Computed values

Fe6CoAl in Cmmm
functional: r2SCAN
net magnetic moment μ: 2.20 μ_B/atom